N2SiZn [R3m], (11-20) slab, d_slab = 6.1 Å by MACE-MPA-0 (machine-learned potential) → specific surface energy 1.01 J/m²
c-BN, (110) slab, d_slab = 7.7 Å by PBE → specific surface energy 2.76 J/m²
NiAs-type PbPt, (10-10) slab, d_slab = 14.9 Å by PBE (remark: doubtful: it includes the strain energy of another functional's geometry) → specific surface energy 0.65 J/m²
Al3AsP2 [Imm2], (100) slab, d_slab = 11.8 Å by PET-MAD-S 1.6 (machine-learned potential) → specific surface energy 0.94 J/m²
CSiZr2 [Pmc21], (010) slab, d_slab = 5.0 Å by PBEsol → specific surface energy 2.23 J/m²
ordered In0.5Ga0.5N [P3m1], (11-20) slab, d_slab = 5.0 Å by PBEsol (remark: doubtful: it includes the strain energy of another functional's geometry) → specific surface energy 1.53 J/m²
AlN, (11-20) slab, d_slab = 4.7 Å by MEAM (force field) → specific surface energy 1.80 J/m²
CuIn2PS2 [I-4m2], (100) surface, 6.0 Å film by PBE+D3(BJ) → specific surface energy 0.83 J/m²
GeLaPt2Si [P4/nmm], (100) slab, d_slab = 8.7 Å by PBE → specific surface energy 1.09 J/m²
hcp Al [P63/mmc], (10-10) slab, d_slab = 4.9 Å by EAM (force field) → specific surface energy 0.66 J/m² [lab value: Al (Fm-3m): mean surface energy 0.98 J/m²]
Sn2CGe [R3m], (11-20) surface, 7.8 Å film by PET-OMat-S (machine-learned potential) → specific surface energy 0.48 J/m²
N2TaW [P-6m2], (11-20) slab, d_slab = 7.2 Å by rev-vdW-DF2 (remark: doubtful: it includes the strain energy of another functional's geometry) → specific surface energy 2.59 J/m²
Al6P3Sb2As [C2], (100) surface, 18.4 Å film by PBEsol (remark: doubtful: it includes the strain energy of another functional's geometry) → specific surface energy 0.72 J/m²
BaPSe3 [P21/c], (010) slab, d_slab = 8.1 Å by PBE+D3 (remark: doubtful: it includes the strain energy of another functional's geometry) → specific surface energy 0.51 J/m²
L10 GaMn [P4/mmm], (101) slab, d_slab = 13.1 Å by SevenNet-0 (machine-learned potential) → specific surface energy 1.24 J/m²
O2Si [Pna21], (100) slab, d_slab = 10.3 Å by PBE → specific surface energy 1.92 J/m² [lab value: O2Si (amorphous): mean surface energy 0.259 J/m² (296 K, surface enthalpy, dried precipitated silica gel, heat of solution calorimetry)]
O4SnZr [I41/amd], (001) slab, d_slab = 5.2 Å by PBE → specific surface energy 1.78 J/m²
ordered Sn0.5Si0.5O2 [P-421m], (100) slab, d_slab = 8.9 Å by PBE (remark: doubtful: it includes the strain energy of another functional's geometry) → specific surface energy 0.94 J/m²
fcc Co, (110) slab, d_slab = 6.1 Å by PBE (remark: doubtful: it includes the strain energy of another functional's geometry) → specific surface energy 3.26 J/m² [lab value: Co (Fm-3m): mean surface energy 2.282 J/m² (high temperature, near melting point)]
ordered Ga0.8Al0.2As [I-4], (100) slab, d_slab = 13.6 Å by PET-MAD-S 1.6+D3(BJ) (machine-learned potential) → specific surface energy 1.31 J/m²
CoMnNi2 [Pmmm], (110) slab, d_slab = 8.3 Å by PBE (remark: doubtful) → specific surface energy 1.91 J/m²
HfO2 [P42/nmc], (100) slab, d_slab = 5.3 Å by revPBE (remark: doubtful: it includes the strain energy of another functional's geometry) → specific surface energy 1.47 J/m²
Ga2Y [P6/mmm], (11-20) slab, d_slab = 6.4 Å by PET-OMAD-S (machine-learned potential) → specific surface energy 1.24 J/m²
Ni2RuSi6 [Immm], (001) slab, d_slab = 17.5 Å by PET-OMat-S (machine-learned potential) → specific surface energy 1.45 J/m²
Ba2LaNbO6 [C2/m], (010) slab, d_slab = 9.1 Å by PBEsol → specific surface energy 1.14 J/m²
LaO4Ta [C2/c], (010) slab, d_slab = 17.1 Å by LDA (remark: doubtful: it includes the strain energy of another functional's geometry) → specific surface energy 1.41 J/m²
Mg2ZnO3 [I4/mmm], (001) surface, 6.3 Å film by LDA (remark: doubtful: it includes the strain energy of another functional's geometry) → specific surface energy 1.17 J/m²
NaCl-type AsLa, (001) slab, d_slab = 15.5 Å by PET-OMAD-S (machine-learned potential) → specific surface energy 0.48 J/m²
CdZnSe2 [P3m1], (11-20) surface, 6.2 Å film by PBE (remark: doubtful: it includes the strain energy of another functional's geometry) → specific surface energy 0.23 J/m²
BaCd2Sb2 [P-3m1], (11-20) slab, d_slab = 4.9 Å by PBE → specific surface energy 0.36 J/m²
Ti2VN3 [I4/mmm], (110) surface, 8.3 Å film by vdW-DF → specific surface energy 1.30 J/m²
Ge4Se3Sn2Te3 [Cm], (010) slab, d_slab = 18.8 Å by r2SCAN (remark: doubtful: it includes the strain energy of another functional's geometry) → specific surface energy 0.22 J/m²